DFT results

TiFe2In(110) (space group P4/mmm, No. 123), t_film = 8.5 Å; LDA; magnetization M: 0.6 μB/atom
CrIr(100) (space group Cmmm, No. 65), t_film = 11.4 Å; BEEF-vdW (remark: doubtful); magnetization M: 0.2 μB/atom